Compound  Case  Method  Remark  Result
(001) SnF4 surface  reaction Sn* + 4 F* + 3 Si(CH3)3(OCH3)(g) → Sn vacancy + SnF(OCH3)3(g) + 3 SiF(CH3)3(g) at a top Sn atom (originally bonded to 6 F), periodic surface cell, 1.65 nm² in area  ωB97M-V//r2SCAN+rVV10  r2SCAN+rVV10 missed its lab check on which materials etch  net reaction energy per atom removed 3.54 eV
the reaction Si3H8* → SiH3SiH2SiH2* + H* on Ni-terminated δ-Ni2Si(100) (axes b < a < c) precovered with 2.9 CH2CHCH2 per nm²  1.05 nm² cell  RPBE//rev-vdW-DF2  the layer rearranges into a higher form than its reference, and a lower one may exist; an adsorbate has partly split; it may split as it lands  activation energy from the adsorbed reactant 0.37 eV
orthorhombic Hf0.5Zr0.5O2 between TiN(111) electrodes with 5.6 more O per nm²  Ti atom (bonded to 3 N at 2.01 to 2.09 Å, 2 O at 2.11 to 2.36 Å and 1 F at 2.56 Å; bonded to the added F; in the electrode's outer plane that the polarization points towards) at interstitial F (2.4 Å into the orthorhombic Hf0.5Zr0.5O2 from the electrode's outer plane that the polarization points towards) in a stack  PBEsol ΔSCF on r2SCAN geometries  atoms' shifts narrowly missed their lab check; one small model of the interface; the oxide has a head-to-head domain wall  Ti 2p3/2 core-electron binding energy (CEBE) from the Fermi level, with one-line calibration to experiment 455.35 eV; Ti 2p core-level shift relative to the mean binding energy inside the defect-free electrode -0.25 eV; initial-state Ti 2p CLS vs. the mean electrode-interior line without the defect -0.02 eV; core-hole relaxation part of the Ti 2p chemical shift with respect to the average line inside the electrode in the pristine structure -0.23 eV
solid Lu(C5H4SiMe3)3 (C5H4SiMe3 has SMILES C[Si](C)(C)c1cc[cH-]c1)  molecular crystal, space group 61 (Pbca), unit cell of 8 formula units  PBE0-D4//rev-vdW-DF2  the same calculation in rev-vdW-DF2 missed its lab check on differences between like compounds  static-lattice sublimation energy 128.1 kJ mol⁻¹; approximate solid-to-gas enthalpy change at 298 K (static energy change − 2RT) 123.1 kJ mol⁻¹; D4 contribution to ΔE_sub (static) 155.0 kJ mol⁻¹
MgZnO2 (Pmc21) with Mo on 6.25% of the Zn sites (1.3×10²¹ cm⁻³)  ordered alloy, periodic array of neutral dopants, at the undoped r2SCAN lattice, site symmetry 1, no spin-orbit coupling  HSE06 on r2SCAN geometries  not checked against measurements  theoretical host Eg without dopants 3.844 eV
first transition state in the aqueous oxidation of the Si-Ge bond of Si(OH)3-Ge(SiH3)3 (a cluster model of SiGe) by peracetic acid  3 further explicit waters, etchant at 1 mol/L, multistep oxidation; at this point: Si-O forms and H transfer  B3LYP-D4/C-PCM  -  Si–Ge distance to the leaving group 2.399 Å; modulus of the imaginary frequency ωi 169 cm⁻¹; forming Si–O bond distance 2.267 Å; angle θ between the incipient bond and the bond to the leaving group (LG) 79 deg
gaseous Ga(O2CH)2  name: bis(formato)gallium  binary-encounter-Bethe (BEB) theory on G0W0 levels//ωB97X-D3(BJ)  not checked against measurements  electron-impact total ionization cross section (TICS) at 70 eV 12.7 Å²; electron-impact total ionization cross section (TICS) at 100 eV 13.0 Å²; electron-impact total ionization cross section (TICS) at 200 eV 11.3 Å²; electron-impact total ionization cross section (TICS) at 500 eV 7.25 Å²; electron-impact total ionization cross section (TICS) at 1000 eV 4.60 Å²
H diffusion along the coincidence interface of Ir(111) with Ta-terminated WC-type TaN(0001)  near-coincidence 16:13 cell, rotated through 13.9°, TaN layer under 2.7% and 2.7% in-plane strain  GGA-PBEsol  the same calculation in r2SCAN missed its lab check; an idealized interface  ΔE for moving the solute from its most stable bulk Ir site to the segregation site (negative = downhill) -1.12 eV